DFT results

trigonal Sr3Al3Ge2NbO14 (space group P321); GGA-PBEsol; volume per atom: 13.1 Å³/atom
Ge2ZrF8 (space group C2/m); vdW-DF2 (remark: doubtful: it relaxed to a cell whose proportions differ from the given one's by over 8%); volume per atom: 16.3 Å³/atom
rhombohedral CaRbCl3 (space group R3c); PET-OMat-S+D3(BJ) (machine-learned potential); volume per atom: 30.0 Å³/atom
orthorhombic Mg3SiS (space group Imma); GGA-PBEsol; volume per atom: 21.3 Å³/atom
Nb5Mo (space group P4/mmm); r²SCAN; volume per atom: 17.5 Å³/atom
hexagonal BiCuCa (space group P63mc); GGA-PBEsol; volume per atom: 22.9 Å³/atom
monoclinic GaZnCuS3 (space group Cm); PET-OMat-S (machine-learned potential); volume per atom: 19.5 Å³/atom
trigonal Rh9TaNp2 (space group P-3m1); SOGGA (remark: doubtful: the cell isn't fully relaxed); volume per atom: 14.9 Å³/atom
La8P4S3 (space group C2/m); r²SCAN; volume per atom: 28.4 Å³/atom
orthorhombic ordered MnGaAl0.25In0.75 (space group Imm2); GGA-PBEsol (remark: not the ground state); volume per atom: 17.2 Å³/atom
orthorhombic In6AgZnAu4Y4Ca2 (space group Imm2); GGA-PBEsol; volume per atom: 22.2 Å³/atom
orthorhombic NiFe2Te2 (space group Ibam); rVV10; volume per atom: 19.9 Å³/atom